ordered HgS0.8Se0.2 in I-4m2, #119, (100)-oriented surface, 8.4 Å film; PBEsol; surface energy: 0.21 J/m2